formula	system	functional	remark	result
bare Ru(0001)	reaction HfCl4 → HfCl3* + Cl* at a full inhibitor layer of benzaldehyde (bound by benzaldehyde → C7H5O* + ½ H2; 2.5 per nm²), less one molecule per cell,, 1.57 nm² cell	optB88-vdW//r²SCAN+rVV10	not checked against measurements; an unconfirmed saddle; the inhibitors move aside, over an unknown barrier	transition-state energy relative to the separated reactants -0.75 eV; energy barrier with respect to the adsorbed state 0.71 eV; ETS(inhibited) − ETS(uninhibited), each at its best site 1.50 eV
amorphous SiO2 film surface with an areal OH density of 4.1/nm²	reaction [C5H9O2]* + HfCl4 → Cl* + [C5H9O2]HfCl3 at a full inhibitor layer of pivalic acid (bound by tBuCOOH + OH* → C5H9O2* + H2O; 2.8 per nm²), 1.45 nm² cell	HSE06-D3(BJ)//r²SCAN+rVV10	not checked against measurements; a higher saddle may lie on the way; one patch of a glass that a learned potential made; the slab has a lower form	transition-state energy relative to the separated reactants 0.04 eV; energy barrier with respect to the adsorbed state 1.20 eV
W(110) (clean surface)	reaction Hf(MeCp)2Me(OMe) → Hf(MeCp)2(OMe)* + Me* (Hf(MeCp)2Me(OMe) = methoxo(methyl)bis(methylcyclopentadienyl)hafnium) at a full inhibitor layer of ethanol (bound by EtOH → C2H5O* + ½ H2; 6.7 per nm²), 1.48 nm² cell	r²SCAN+rVV10	not checked against measurements; an unconfirmed saddle; the inhibitors move aside, over an unknown barrier	transition-state energy relative to the separated reactants 2.09 eV; energy barrier with respect to the adsorbed state 2.80 eV; ETS(inhibited) − ETS(uninhibited), each at its best site 5.17 eV
amorphous TiO2 film surface with an areal OH density of 4.1/nm²	reaction O-H* + Ru(tmm)(CO)3 → O-Ru(CO)3(tmm·H)* (Ru(tmm)(CO)3 = tricarbonyl(trimethylenemethane)ruthenium) at a full inhibitor layer of acetic acid (bound by AcOH + OH* → C2H3O2* + H2O; 4.1 per nm²), less one molecule per cell,, 1.46 nm² cell	r²SCAN+rVV10	not checked against measurements; one patch of a glass that a learned potential made	transition-state energy relative to the separated reactants 0.27 eV; energy barrier with respect to the adsorbed state 1.06 eV; ETS(inhibited) − ETS(uninhibited), each at its best site -0.02 eV; ΔE, separated reactants → adsorbed products -1.02 eV
a-Si3N4 with an areal density of 4.3 per nm² for NH2 and 4.3 per nm² for NH	reaction N-H* + Ru(PhEt)(Et-chd) → N-Ru(Et-chd)(PhEt·H)* (Ru(PhEt)(Et-chd) = (1-ethyl-1,4-cyclohexadiene)(ethylbenzene)ruthenium) at a full inhibitor layer of acetylacetone (enol) (bound by Hacac + NH2* → C5H7O2* + NH3; 3.4 per nm²), less one molecule per cell,, 1.16 nm² cell	rev-vdW-DF2//r²SCAN+rVV10	not checked against measurements; a higher saddle may lie on the way; its edge-sharing tetrahedra may be unusually reactive; one patch of a glass that a learned potential made; the slab has a lower form	transition-state energy relative to the separated reactants 2.11 eV; energy barrier with respect to the adsorbed state 2.83 eV; ETS(inhibited) − ETS(uninhibited), each at its best site 1.05 eV
Cu(111) (clean surface)	reaction C6H13S* + H2 → HexSH + H* at a full inhibitor layer of hexanethiol (bound by HexSH → C6H13S* + ½ H2; 6.1 per nm²), 1.48 nm² cell	RPBE//r²SCAN+rVV10	r2SCAN+rVV10 missed its lab check on layers' densities and losses; a higher saddle may lie on the way	transition-state energy relative to the separated reactants 1.61 eV; largest barrier from any local minimum along the path 0.77 eV
amorphous InGaZnO4 film surface with an areal OH density of 6.9/nm²	reaction MoO2Cl2 → MoO2Cl* + Cl* at a full inhibitor layer of aniline (bound by aniline + OH* → C6H6N* + H2O; 4.3 per nm²), 1.16 nm² cell	optB88-vdW//r²SCAN+rVV10	not checked against measurements; an unconfirmed saddle; one patch of a glass that a learned potential made; the slab has a lower form	transition-state energy relative to the separated reactants -0.05 eV; energy barrier with respect to the adsorbed state 0.68 eV
amorphous HfO2 film surface with an areal OH density of 6.7/nm²	reaction O-H* + Hf(MeCp)2Me2 → O-Hf(MeCp)2Me* + CH4 (Hf(MeCp)2Me2 = dimethylbis(methylcyclopentadienyl)hafnium) at a full inhibitor layer of butanethiol (bound by BuSH + OH* → C4H9S* + H2O; 3.3 per nm²), less one molecule per cell,, 1.19 nm² cell	r²SCAN+rVV10	not checked against measurements; one patch of a glass that a learned potential made	transition-state energy relative to the separated reactants -0.47 eV; energy barrier with respect to the adsorbed state 0.41 eV; ETS(inhibited) − ETS(uninhibited), each at its best site 0.05 eV; ΔE, separated reactants → adsorbed products -2.64 eV; energy of the separated products relative to the separated reactants -2.57 eV